First-principles data

| Crystal | Symmetry | Case | Method | Remark | Result |
|---|---|---|---|---|---|
| orthorhombic intermetallic Y2Pt3ZnGa4 | C222 | Au_Pt defect (4-fold site), 1 of 9 replaced | r²SCAN+rVV10 | - | D(E) averaged from about 0.4 eV below to about 0.4 eV above EF 0.461 states/eV per atom |
| tetragonal intermetallic ZrNi2Al5 | I4/mmm | Hf_Zr defect, 1 of 5 replaced | DFT-r2SCAN | - | D(E) averaged from about 0.4 eV below to about 0.4 eV above EF 0.298 states/eV per atom |
| tetragonal intermetallic BaMg6Sn2 | P4/mmm | neutral V_Ba defect, 36-atom host supercell | DFT-r2SCAN | doubtful | D(E) averaged from about 0.4 eV below to about 0.4 eV above EF 0.345 states/eV per atom |
| cubic sodium barium nitride Na16Ba6N | Im-3m | - | r²SCAN+D4 | - | D(E) averaged from about 0.4 eV below to about 0.4 eV above EF 0.741 states/eV per atom |
| monoclinic uranium iron silicide U3Fe2Si7 | P2/m | Zr_U defect (next to 2 Fe and 12 Si), 1 of 6 replaced | DFT (LDA) | - | D(E) averaged from about 0.4 eV below to about 0.4 eV above EF 1.315 states/eV per atom; spin polarization near EF 36.50 %; net spin magnetisation per cell 5.005 μB; highest spin magnetic moment among all atomic sites 1.167 μB |
| cubic intermetallic TiPtCu4 | F-43m | Pd_Pt defect, 25% Pd substitution | MS-B86bl | - | D(E) averaged from about 0.4 eV below to about 0.4 eV above EF 0.500 states/eV per atom |
| cubic intermetallic Ir7Zn | Fm-3m | - | DFT-PBEsol | doubtful | D(E) averaged from about 0.4 eV below to about 0.4 eV above EF 0.799 states/eV per atom |
| tetragonal intermetallic MgAu14Al | P4/mmm | neutral V_Au defect (site 5 of 5), 32-atom host supercell | DFT-HSE06 | - | D(E) averaged from about 0.4 eV below to about 0.4 eV above EF 0.267 states/eV per atom |
| tetragonal intermetallic ScHf4In5 | P4/mmm | neutral N_i defect, 40-atom host supercell | DFT-PBEsol | - | D(E) averaged from about 0.4 eV below to about 0.4 eV above EF 0.698 states/eV per atom |
| cubic sodium rhodium fluoride NaRhF6 | Fm-3m | O_F defect, 16.7% O substitution | DFT-PBEsol | doubtful: the average over energy may be far from the value at the Fermi level itself, and can even change the other way | D(E) averaged from about 0.4 eV below to about 0.4 eV above EF 0.443 states/eV per atom |
| VNiGa | P63/mmc | neutral Ga-on-Ni antisite, 36-atom cell | HISS | - | D(E) averaged from about 0.4 eV below to about 0.4 eV above EF 0.401 states/eV per atom |
| hexagonal strontium copper phosphide SrCuP | P-6m2 | neutral V_P defect, 24-atom host supercell | AM05 | - | D(E) averaged from about 0.4 eV below to about 0.4 eV above EF 0.343 states/eV per atom |
| tetragonal zirconium titanium nitride Zr3TiN4 | I4/mmm | Hf_Zr defect (site 1 of 2), 16.7% Hf substitution | rev-vdW-DF2 | - | D(E) averaged from about 0.4 eV below to about 0.4 eV above EF 0.385 states/eV per atom |
| tetragonal zirconium titanium niobium nitride ZrTi2Nb2N5 | I4mm | - | DFT-r2SCAN | - | D(E) averaged from about 0.4 eV below to about 0.4 eV above EF 0.396 states/eV per atom |
| orthorhombic intermetallic AuCu3 | Pmmm | neutral Au_Cu defect (next to 4 Au and 8 Cu), 32-atom host supercell | DFT-PBEsol | - | D(E) averaged from about 0.4 eV below to about 0.4 eV above EF 0.294 states/eV per atom |
| Ba2Cu4SnGe3 | C222 | Sb substituting for Ge (4-fold site), 1 in 9 | DFT-PBEsol | - | D(E) averaged from about 0.4 eV below to about 0.4 eV above EF 0.504 states/eV per atom |